1. clean Co(0001), surface Co atom (bonded to 9 Co, and to O of the adsorbate; 0.2 Å above the adsorbate-free surface's top heavy atom) beside intact adsorbed EtOH, adsorbed at an areal density of 1.19/nm²: PBEsol ΔSCF on r2SCAN+rVV10 geometries (remark: its calibration, in a metal, may not carry over; about the mean of a spin-split line) core-level Co 2p3/2 binding energy (from the Fermi level, calibrated to one measured line) 778.21 eV
2. clean Ru(0001), surface Ru atom (bonded to 9 Ru, and to C of the adsorbate; level with the adsorbate-free surface's top heavy atom) beside the adsorbed product of the step ZnEt2 → ZnEt* + Et*, adsorbed at an areal density of 0.99/nm²: r2SCAN+rVV10 (remark: the product may have lower forms) shortest bond length Ru-Ru 2.59 Å, longest bond length Ru-Ru 2.75 Å, bond length Ru-C (to the adsorbate) 2.17 Å
3. transition state for gas-phase oxidative addition of SiH2Cl2 to CuCl to give CuH(SiHCl2)Cl, along the triplet reaction coordinate: ωB97X-D3(BJ) magnitude of the imaginary frequency 135 cm-1, total Hirshfeld charge on the first reactant's atoms 0.11 e, net spin population on the first reactant's atoms 1.48
4. F_O defect in amorphous InGaZnO4, oxygen position formerly bound to gallium (1.91 Å) and indium (2.14, 2.26, 2.33 Å), electron chemical potential at the CBM, atomic references ½F2 and ½O2: HISS (remark: a learned potential made the glass; not checked against measurements; one site in one model) formation energy (charge +1) -0.56 eV, formation energy (charge -1) 1.27 eV
5. interstitial H near the Si(001)/Si4O5N2 interface, 0.9 Å into the Si from interface 2, bonded to 1 N at charge +1, bonded to 1 Si at charge -1: HSE06 (remark: one site in one model; shallow levels aren't counted; its depth differs with its charge) stable charge with the Fermi level at the VBM of Si 1 e, stable charge with the Fermi level at the CBM of Si -1 e
6. PCl3 adsorbate on a bare germanium (100) substrate, p(2×2) buckled-dimer surface, coverage 0.78 per nm², reacted: split into PCl2 (on Ge) and Cl (on Ge), 1 P-Cl bond opened: ωB97M-V//r2SCAN+rVV10 (remark: the same calculation in r2SCAN+rVV10 missed its lab check; other products may be lower) reactive adsorption energy from the gas (negative if exothermic) -2.55 eV
7. a-SiO2 with an OH site density of 4.1 sites/nm², tris(acetylacetonato)iridium adsorbed on a full inhibitor layer of (dimethylamino)trimethylsilane (bound by SiMe3(NMe2) + H* → SiC3H9* + C2H7N; 2.8 per nm²), less one molecule per cell,, 1.45 nm² supercell: optB88-vdW//r2SCAN+rVV10 (remark: not checked against measurements; one patch of a glass that a learned potential made; the slab has a lower form) molecular adsorption energy (negative if bound) -1.14 eV
8. gaseous Co(tmeda)⁻, triplet, in loosely held pieces, anion of: (tetramethylethylenediamine)cobalt: ωB97X-D3(BJ) zero-point energy 6.098 eV
9. dissociative ionization of gas-phase RuHCl by electron impact to give RuH⁺ + Cl + 2e⁻: B2GP-PLYP-D3(BJ)//ωB97X-D3(BJ) (remark: not checked against measurements; a ground state's spin is unsure) thermochemical threshold energy at 0 K 11.63 eV
10. CF3CHCHC(CF3)O adsorbed on Al-terminated θ-CuAl2(001): detailed balance with unit sticking on optB88-vdW//rev-vdW-DF2 (remark: the same calculation in rev-vdW-DF2 missed its lab check on binding energies) log10 of the desorption rate constant in s⁻¹ (200 °C) -17.5, log10 of the desorption rate constant in s⁻¹ (300 °C) -11.0, log10 of the desorption rate constant in s⁻¹ (400 °C) -6.4
11. Cu-Hf-In compound Cu2HfIn (Fm-3m, No. 225), r2SCAN-optimized geometry: HSE06 + Boltzmann transport with a constant mean free path (remark: not checked against measurements) transverse orbital magnetoresistance Δρ/ρ (averaged over three axes, with field times mean free path at 100 T nm) 0.21 %, transverse orbital magnetoresistance Δρ/ρ (averaged over three axes, with field times mean free path at 1000 T nm) 11 %, longitudinal orbital magnetoresistance Δρ/ρ (averaged over three axes, with field times mean free path at 100 T nm) 0.28 %, longitudinal orbital magnetoresistance Δρ/ρ (averaged over three axes, with field times mean free path at 1000 T nm) 14 %
12. BPSG dielectric containing three boron and two phosphorus atoms per 14 silicon atoms (represented by Si28B6P4O75), reaction Si-O + HF → Si-F + H-O of one molecule with one Si-O bond, one representative site, d(Si–O) = 1.61 Å, ∠Si–O–Si = 137°, attacked Si bound to 4 O, leaving O to 2 Si: r2SCAN+rVV10 (remark: this method missed its lab check on reaction energies; the glass is a bond-switching model) free energy of reaction (each gas at 1 bar, 25 °C) 0.29 eV, free energy of reaction (each gas at 1 bar, 400 °C) 0.82 eV, free energy of reaction (each gas at 1 bar, 900 °C) 1.49 eV
13. zinc-blende GaAs (F-43m), interstitial N, charge -1, no free-carrier scattering, 1e20 defects/cm³: PBEsol (partly with r2SCAN force constants) + T-matrix and Boltzmann transport (remark: the same calculation in r2SCAN missed its lab check on dopants that give free carriers; the defect's scattering is probably a little low; from a small supercell, whose images affect the defect strongly; rough, as it relaxed to another structure than r2SCAN's; that move may be an artifact of one k-point; rough, as its distortion may be an artifact of one k-point) mean phonon-defect scattering rate from the force-constant change alone (0.5 THz) 0.18 ns⁻¹, mean phonon-defect scattering rate from the force-constant change alone (1 THz) 7.3 ns⁻¹, mean phonon-defect scattering rate from the force-constant change alone (1.5 THz) 110 ns⁻¹, mean phonon-defect scattering rate from the force-constant change alone (2 THz) 65 ns⁻¹, mean phonon-defect scattering rate from the force-constant change alone (3 THz) 56 ns⁻¹, mean phonon-defect scattering rate from the force-constant change alone (4 THz) 31 ns⁻¹
14. solid Ga(CH2SiMe3)3 (CH2SiMe3 has SMILES C[Si](C)(C)[CH2-]), molecular crystal, space group P-1, 2 formula units per primitive cell, hypothetical packing copied from the In analogue: PBE0-D4//rev-vdW-DF2 (remark: the same calculation in rev-vdW-DF2 missed its lab check on differences between like compounds) static sublimation energy (no vibrations) 98.4 kJ/mol, sublimation enthalpy at 298 K (estimated as the static energy minus 2RT) 93.4 kJ/mol, D4 dispersion part of the static sublimation energy 133.3 kJ/mol
15. SiH2⁺ + NH2 + 2e⁻ channel in electron ionization of gas-phase SiH2(NH2): PBE0-D3(BJ)//ωB97X-D3(BJ) (remark: not checked against measurements) thermochemical threshold energy at 0 K 12.50 eV
16. the gas-phase dissociative ionization e⁻ + VOF2 → VF2 + O⁺ + 2 e⁻: CCSD(T)//ωB97X-D3(BJ) (remark: not checked against measurements; a large triples correction) thermochemical threshold energy at 0 K 19.61 eV
17. Mo(C6H6)(NH3)* → Mo(NH3)* + C6H6* on the Mo/N-terminated β-Mo2N(001) surface: harmonic transition-state theory on RPBE//rev-vdW-DF2 (remark: close to its periodic image, so may depend on the cell's size) log10 of the forward rate constant in s⁻¹ (200 °C) 7.0, log10 of the forward rate constant in s⁻¹ (300 °C) 8.2, log10 of the forward rate constant in s⁻¹ (400 °C) 9.0
18. zinc oxide ZnO, O-site P, charge 0, spin 1/2, about C1 symmetry, nucleus: Zn with 3 O at 1.94 to 1.97 Å and 1 P at 2.27 Å, 2.27 Å from the atom with the most spin: r2SCAN on HSE06 geometries quadrupole coupling eQVzz/h of ⁶⁷Zn 11.0 MHz, net spin on the atom (in its Voronoi cell) 0.052 electrons
19. amorphous 3:2:1 indium-gallium-zinc oxide, O atom (neighbours Ga at 1.88 Å (which has 4 O), In at 2.30 Å (6 O), In at 2.36 Å (6 O), In at 2.54 Å (6 O); H at 2.13 Å; 2.13 Å from the defect) at interstitial H (charge 0; as H on metal; nearest metals Ga at 1.9 Å, In at 2.4 Å, In at 2.5 Å, In at 2.6 Å and Ga at 2.9 Å): r²SCAN (remark: a learned potential made the glass; this form is never the stable one in HSE06) net s spin on the atom (in its PAW sphere) 0.005 electrons, net p spin on the atom (in its PAW sphere) 0.160 electrons
20. bilayer of H-MoSTe (S-Mo-Te from the bottom) on MoSe2 with its upper layer shifted 5/12 of the cell's long diagonal from AbA AbA stacking, sites lettered from the bottom, anions in capitals, strained to a common lattice, AbA BcB is at 1/3: r2SCAN+rVV10 (remark: not checked against measurements) energy relative to AbA BcB stacking 10.88 meV per unit cell, interlayer spacing between the facing atomic planes 3.166 Å, electrostatic potential step (vacuum above minus below) 1395.8 mV
21. Pd_6 on tetragonal W2N (β-Mo2N type), clean (001) surface, most stable structure located, not reacted with the substrate: r2SCAN+rVV10 (remark: this method missed its lab check; the slab's magnetism may be an artefact; this method wrongly makes the bulk metal magnetic; the surface is metastable, as it has a lower form; the flat form isn't level) energy per atom relative to the bulk metal -0.23 eV
22. gaseous tris(dimethylamido)(isopropyl)tin (Sn(iPr)(NMe2)3), C atom (bonded to 3 H and N; one of 6 alike), isolated gas-phase molecule: HSE06 ΔSCF on r2SCAN+rVV10 geometries core-level C 1s binding energy (from the vacuum level, calibrated to one measured line) 290.81 eV, core-level C 1s binding-energy shift (relative to C bonded to 4 H in gaseous CH4) -0.03 eV
23. fourth transition state in the aqueous cleavage of the Ge-Ge bond of Ge(GeH3)F2-GeH3 (a cluster model of germanium) by F⁻, 3 further explicit waters, etchant at 1 mol/L, associative path; at this point: H transfer: B3LYP-D4/C-PCM Ge-Ge distance (bond to the leaving group) 4.264 Å, magnitude of the imaginary frequency 1244 cm-1
24. hydrogen interstitial (H_i) in a-In-Ga-Zn-O with In:Ga:Zn = 1:3:2, model 8 (168 atoms/cell), Fermi level at EC, reservoir ½H2: HSE06 (relaxed in HSE06) (remark: a learned potential made the glass; not checked against measurements; includes a lasting rearrangement of the glass) formation energy at the most stable site (charge -1, as a hydroxyl beside two trapped electrons) -0.68 eV
25. thiospinel CuZr2S4, r2SCAN-optimized geometry: PBEsol mean Fermi velocity 4.52 ×10⁵ m/s
26. β-Si3N4, vacancy–B complex (V_{N}–B_{Si}), charge 0, Cs symmetry, atom: the defect's B, with 3 N as neighbours: r²SCAN single-atom (Einstein) wavenumber (stiffest axis, with all other atoms held) 969 cm-1, single-atom (Einstein) wavenumber (middle axis, with all other atoms held) 909 cm-1, single-atom (Einstein) wavenumber (softest axis, with all other atoms held) 590 cm-1
27. wurtzite AlN with Mg on 8.33% of the cation sites and Ti on 8.33% of the cation sites, (0001) film at +2% biaxial strain, one quasi-random Al40Mg4Ti4N48 cell: HSE06 on r2SCAN+rVV10 geometries (remark: this method missed its lab check) theoretical band gap (counting any defect levels) 3.09 eV
28. gallium nitride GaN, Ga-site Ti, charge +1, atom: N with 1 Ti at 1.93 Å and 3 Ga at 1.99 Å, 1.9 Å from the defect: r2SCAN ΔSCF (remark: such values missed their lab check) core-level N 1s binding-energy shift (relative to the perfect crystal) 0.50 eV, initial-state part of the N 1s shift (relative to the perfect crystal) 0.60 eV, final-state (screening) part of the N 1s shift (relative to the perfect crystal) -0.10 eV
29. Mg in place of Ga paired with Hf in place of Ga at the 180° domain wall on (10-10) in wurtzite GaN, the zigzag inversion boundary IDB*, charge 0, defect at (0.333, 0.667, 0) and (-0.667, -0.333, 0) of the non-polar parent's cell, one defect per 99 Å² of wall, wall moving held flat: LDA on r2SCAN+rVV10 geometries (remark: not checked against measurements) highest overall climb for the wall to pass the defect (easier direction) 3.622 eV, highest overall climb for the wall to pass the defect (harder direction) 3.690 eV, barrier for the same area of wall without the defect 3.459 eV
30. N3≡Ga• dangling bond near the SiO2/GaN(1-100) interface, 0.7 Å into the GaN from interface 1, total charge 0, reaction: Ga• + H2 → Ga-H + H: r2SCAN+rVV10 (remark: one path at one site in one model; a doubtful saddle; no saddle lies above both ends; not checked against measurements) energy of the transition state relative to the neutral dangling bond alone and H2 in the gas 1.22 eV
31. clean rutile SnO2(110) surface, ligand transfer O* + SO2Cl2 → O-SO2Cl* + Cl*, which hands Cl to a top Sn atom (originally bonded to 5 O), 1.29 nm² surface cell: ωB97M-V//r2SCAN+rVV10 (remark: not checked against measurements; a higher saddle may lie on the way; sensitive to the slab's thickness; the barrier may be largely the molecule's release from another site) activation barrier (from the adsorbed state) 1.63 eV, transition-state energy (relative to the separated reactants) 0.20 eV, reverse barrier 2.94 eV, overall barrier (largest rise from any state to a later one) 1.63 eV
32. ferroelectric LiNbO3, C at an interstitial site: r²SCAN (remark: the spin is unsure; a lower state may be missing; this charge state isn't settled) local moment on the C atom (charge +3, in its PAW sphere) 0.01 μB